Computed values

With DFT-HSE06, we obtain for SnTiS2Te2 (C2, no. 5) an electron effective mass m* of 1.14 m₀.

Calculations on Ga2Zn2S5 (P-3m1, no. 164) with rVV10 yield an electron effective mass m* of 0.15 m₀.

Calculations on TaRbOI4 (C2, no. 5) with rSCAN yield an electron effective mass m* of 1.36 m₀.

With r²SCAN+SOC, we obtain for TiInNaF6 (P312, no. 149) (remark: doubtful) an electron effective mass m* of 5.94 m₀.

With DFT-HSE06, we obtain for Mg2SrTeO6 (R-3, no. 148) an electron effective mass m* of 0.42 m₀.

Calculations on La6CoO12 (R-3) with DFT-r2SCAN (remark: doubtful: the gap is so narrow that the bands may be inverted) yield an electron effective mass m* of 3.98 m₀.

With DFT-r2SCAN, we obtain for Cs3RbAg2P2 (Pm) (remark: doubtful) an electron effective mass m* of 0.39 m₀.

Calculations on CdMg3O4 (Cmmm, no. 65) with SG4 yield an electron effective mass m* of 0.27 m₀.

Calculations on CaSiSeO6 (P312, no. 149) with r²SCAN+rVV10 yield an electron effective mass m* of 0.66 m₀.

With r²SCAN+D3(BJ), we obtain for KCsAs2O4 (C2, no. 5) (remark: doubtful) an electron effective mass m* of 0.96 m₀.

Calculations on Zn2CdHgTe4 (P-4m2, no. 115) with mBJ yield an electron effective mass m* of 0.13 m₀.

Calculations on Cd2SnK2Te4 (C2/m, no. 12) with DFT-r2SCAN (remark: doubtful) yield an electron effective mass m* of 0.31 m₀.